r2SCAN+rVV10 predicts that perovskite BaTiO3 with 1 Nb for Ti and 1 N for O in 8 formula units (lowest arrangement found, stress-free, space group Cm, pseudocubic axes a ≤ b ≤ c) (remark: this method missed its lab check; the cell is polar, so this may be a frozen ferroelectric's response) has a soft-mode frequency along a of 167 cm-1, a soft-mode frequency along b of 167 cm-1, a soft-mode frequency along c of 167 cm-1, a soft-mode share of the ionic permittivity along a of 0.26, a soft-mode share of the ionic permittivity along b of 0.26 and a soft-mode share of the ionic permittivity along c of 0.22.
r2SCAN on r2SCAN+rVV10 geometries predicts that a C atom (in CH3AlCl; bonded to 3 H and Al) of the adsorbed product of the step O-H* + AlMe2Cl → O-AlMeCl* + CH4 on hydroxylated hexagonal La2O3(0001), with 10.0 OH per nm² (coverage 0.83 per nm²) (remark: one of several forms of this termination; the surface is metastable, as it has a lower form; the product may have lower forms) has a Bader charge of C (ground state) of -0.68 e.
HSE06 hybrid DFT predicts that Mg-site Re in magnesium monoxide (M_tot = 2 μ_B at q = +1, M_tot = 1 μ_B at q = 0) (remark: such values missed their lab check) has a relaxation energy (charge +1, from the geometry of charge 0) of 1.20 eV, a Huang Rhys factor (charge +1, from the geometry of charge 0) of 15, an effective phonon energy (charge +1, along the +1/0 configuration coordinate) of 77 meV, a relaxation energy (charge 0, from the geometry of charge +1) of 1.21 eV, a Huang Rhys factor (charge 0, from the geometry of charge +1) of 15 and an effective phonon energy (charge 0, along the +1/0 configuration coordinate) of 75 meV.
r2SCAN-D4//ωB97X-D3(BJ) gives the gas-phase proton-transfer reaction Si(CH3)4 + HBr → SiBr(CH3)3 + CH4 a reaction enthalpy at 298 K of -112.9 kJ/mol.
DFT-LDA gives polar orthorhombic (Pca21) Hf0.5Zr0.5O2 with Cr on 12.5% of the cation sites and compensating vacancies on 3.12% of the O sites (stress-free, one quasi-random Hf14Zr14Cr4O62 cell, uniform polarization reversal with the polar and spacer layers swapping roles) (remark: not checked against measurements) a switching barrier of 21.2 meV per formula unit, an energy of the reversed state relative to the start, with the dopants left in place of 0.7 meV per formula unit and a spontaneous polarization (half the charge switched along c) of 42.2 μC/cm².
rev-vdW-DF2 gives tungsten(IV) selenide (P6_3/mmc, #194) (2H, relaxed (pure) shear in the (0001)[2-1-10] system) a true shear stress (at 8.3% shear strain) of 0.55 GPa, a true shear stress (at 8.8% shear strain) of 0.54 GPa and a true shear stress (at 10.5% shear strain) of 0.47 GPa.
HSE06 on r2SCAN geometries predicts that an H atom (of a hydroxyl; nearest O at 0.968 and 2.10 Å; its O has Zn at 1.98 Å (which has 4 O), In at 2.17 Å (6 O)) at interstitial H (charge -1; as a hydroxyl; nearest metals Zn at 2.4 Å, In at 2.7 Å, In at 3.1 Å, Ga at 3.1 Å and Ga at 3.2 Å) in amorphous InGaZnO_x (In/Ga/Zn molar ratio 4/1/1) (remark: such values missed their lab check, which had only other elements; a learned potential made the glass; it may ionize in a larger cell; metals trap two of the electrons, and in HSE06 such forms are almost never as stable as charge +1; includes a lasting rearrangement of the glass) has a quadrupole coupling C_Q of ²H of 0.300 MHz and a field-gradient asymmetry η of 0.04.
HSE06 on r2SCAN geometries predicts that a Zn atom (bonded to 4 O at 1.94 to 2.05 Å) in amorphous Ga-Zn oxide (Ga:Zn = 1:1) (defect-free, quenched sample 7) (remark: such values missed their lab check; a learned potential made the glass) has a quadrupole coupling C_Q of ⁶⁷Zn of 23.1 MHz.
optB88-vdW//rev-vdW-DF2 gives the reaction CH3CH(CH3)OH* → CH3CH(CH3)O* + H* on Ir(111) precovered with 1.9 (MeCp) per nm² (1.61 nm² cell) (remark: the same calculation in rev-vdW-DF2 missed its lab check on clean surfaces' barriers; any barrier to entering the layer is left out) an energy of the transition state relative to the gas-phase reactant of -0.14 eV.
r2SCAN+rVV10 gives one Sc atom on free-standing single-layer h-BN with an SW (55-77) defect (remark: this method missed its lab check) a binding energy (at its deepest site, against the free atom, positive if bound) of 5.00 eV, an energy relative to bulk Sc (at its deepest site) of -0.80 eV and an energy relative to an adatom on the pristine sheet (at its deepest site) of -4.35 eV.
PBEsol on r2SCAN geometries predicts that Be migration by the interstitial mechanism in Ta4N5 (I4/m) (remark: not checked against measurements; a lower path may be missing) has a migration barrier (along [001]) of 4.96 eV, a upper bound on the migration barrier (in all three dimensions) of 5.04 eV and a solution energy at the highest saddle (against bulk Be) of 5.57 eV.
HSE06 hybrid DFT predicts that an Al vacancy near the interface of SiO2 on the polar faces of Al0.25Ga0.75N (5.9 Å into the Al0.25Ga0.75N from interface 1, the metal face, (0001), of Al0.25Ga0.75N against SiO2, at a site bonded to 4 N) (remark: one site in one model; the defect moves or rebonds away from this site; includes a wider rearrangement of the stack; not converged with the cell's size; an unsure charge correction; this method missed its lab check) has a vertical level above valence band of Al0.25Ga0.75N (charge +4 to +3) of 0.95 eV, a relaxation energy after the vertical transition (charge +4 to +3) of 0.75 eV, a vertical level above valence band of Al0.25Ga0.75N (charge +3 to +4) of -0.56 eV, a relaxation energy after the vertical transition (charge +3 to +4) of 0.76 eV and a mass-weighted displacement ΔQ between the charge states (+4/+3) of 2.0 amu^½ Å.